Computed values

tricarbonyl(1,3-cyclohexadiene)ruthenium adsorbed on Si(100)-(2×1), with one OH and one H on each dimer, and every OH on the same side of the row, coverage 0.85 per nm², intact by rev-vdW-DF2//r2SCAN+rVV10 (remark: not checked against measurements) => adsorption energy E_ads (negative = exothermic) -0.59 eV